Formula; Symmetry; System; Method; Remark; Result
CsKRb2Li4Te4; I4mm; +1.5% biaxial strain in the (001) plane; DFT-PBEsol; without LO-TO splitting; top optical phonon 313 cm-1
barium silver silicide (BaAgSi); P6₃/mmc; -; PET-OMat-S (machine-learned potential); -; "elastic constant C44 18.38 GPa; Poisson's ratio (Hill average) 0.323; longitudinal speed of sound in a polycrystal 3.503 km/s; transverse speed of sound in a polycrystal 1.792 km/s; elastic Debye temperature 195.6 K"